Simulation summary

r2SCAN+U run on chromium tin tantalum oxide (CrSnTaO₆) (P3̄1c) finished: mean spins with what they induce (Cr) = 3 μB
HSE run on aluminum arsenide (P4₂/mnm) finished: theoretical least direct gap = 2.28 eV, theoretical band gap with spin-orbit coupling = 2.00 eV; vs expt.: AlAs (F-43m): smallest direct gap 3.13 eV (Γ point); AlAs (sphalerite, F-43m): band gap 2.23 eV (298 K)
r2SCAN+rVV10 shifted to the HSE06 gap run on radium selenide (RaSe₂) (C2/c) finished: refractive index at 589 nm (perpendicular to the ab plane) = 2.22, refractive index at 589 nm (along b) = 2.70, refractive index at 589 nm (along a) = 3.66
r2SCAN+rVV10 run on Na1 Sb1 Se3 Zn1 (P2₁/m) finished: energy above hull = 76 meV/atom, cohesive energy = 2.99 eV/atom, density = 4.67 g/cm³, formation energy with spin-orbit coupling = -0.696 eV/atom
r²SCAN run on Ba₂RhIrSn₄ intermetallic (Amm2) finished: colour CIELAB (L*) = 68, colour CIELAB (a*) = 2, colour CIELAB (b*) = -2, colour CIELAB (C*) = 3
r²SCAN run on K5LiGe2O7 (P21/c) finished: mean Bader basin volume (K) = 19.9 Å³, mean Bader basin volume (Li) = 3.0 Å³, mean Bader basin volume (Ge) = 8.3 Å³, mean Bader basin volume (O) = 18.0 Å³
r2SCAN+rVV10 run on uranium scandium antimonide (U₃ScSb₅) (P6₃/mcm) finished: energy of formation = -0.8 eV/atom
r2SCAN+U run on CsNaFeO3 (Cmcm) finished: field gradient Vzz (Cs) = 15.5 ×10²¹ V/m², field gradient's asymmetry (Cs) = 0.01, quadrupole coupling size (Cs) = 1.29 MHz, highest NQR line (Cs) = 0.276 MHz, field gradient Vzz (Na) = 0.71 ×10²¹ V/m², field gradient's asymmetry (Na) = 0.82
r2SCAN+U run on Ge1 Ir1 Ni1 O6 (P3̄1c) finished: electrons per atom (filled shells, Ir 5d) = 6.1, band centre from the valence band top (filled shells, Ir 5d) = -4.83 eV, electrons per atom (filled shells, O 2p) = 4.9, band centre from the valence band top (filled shells, O 2p) = -3.68 eV
r²SCAN run on TiPtCu intermetallic (I4mm) finished: elastic constant (C11) = 223 GPa, elastic constant (C12) = 194 GPa, elastic constant (C13) = 134 GPa, elastic constant (C33) = 347 GPa, elastic constant (C44) = 82.8 GPa, elastic constant (C66) = 128 GPa
r²SCAN run on NbIr7 (Fm-3m) finished: permittivity at 633 nm (ε1) = -9.0, permittivity at 633 nm (ε2) = 42
r²SCAN run on Ga3Bi (Pm-3m) finished: permittivity at 633 nm (ε1) = -34, permittivity at 633 nm (ε2) = 16
r2SCAN+rVV10 run on nickel vanadium telluride (NiVTe₄) (C2/m) finished: sizes of spin moments (with spin-orbit coupling, V) = 1.77 μB
r²SCAN run on Ti₃Zn intermetallic (Pm3̄m) finished: colour CIELAB (L*) = 79, colour CIELAB (a*) = 3, colour CIELAB (b*) = 5, colour CIELAB (C*) = 6
r2SCAN+rVV10 run on lithium indium selenide (LiIn₅Se₈) (P4̄2m) finished: electrons per atom (filled shells, In 5s) = 1.0, band centre from the valence band top (filled shells, In 5s) = -5.85 eV, electrons per atom (filled shells, In 5p) = 1.6, electrons per atom (filled shells, Se 4p) = 4.6, band centre from the valence band top (filled shells, Se 4p) = -2.12 eV
r²SCAN run on cesium silver hydride (Cs₂AgH₃) (C2/c) finished: energy above hull = 11 meV/atom, cohesive energy = 2.05 eV/atom, density = 4.00 g/cm³
r²SCAN run on barium copper rhodium fluoride (BaCu₂RhF₈) (C2/m) (remark: elastically unstable) finished: elastic constant (C46) = -7.0 GPa
HSE run on mercury titanium vanadium iodide (HgTiVI₆) (P312) finished: theoretical band gap = 0.6 eV
r²SCAN run on Zn₈Al intermetallic (I4/mmm) finished: density = 6.77 g/cm³
r²SCAN run on Y5MgAl4 (P4/mmm) finished: volume = 24 Å³/atom
r2SCAN + spin-orbit coupling run on CsSb(AsO4)2 (P-3) finished: r2SCAN gap with the coupling = 3.29 eV
r2SCAN+rVV10 run on C₁₀H₁₈N₂S₂ (C2/c) finished: volume = 9 Å³/atom
r2SCAN+rVV10 shifted to the HSE06 gap run on MnTh2Se5 (C2/c) finished: refractive index at 589 nm (along b) = 3.18, refractive index at 589 nm (nearly perpendicular to the bc plane) = 3.25, refractive index at 589 nm (at 9° from c) = 3.30
r²SCAN run on CaPt₂Ga intermetallic (R3̄m) finished: nearest neighbours (Pt–Ga) = 2.54 Å, nearest neighbours (Ca–Pt) = 3.12 Å, nearest neighbours (Ca–Ga) = 3.22 Å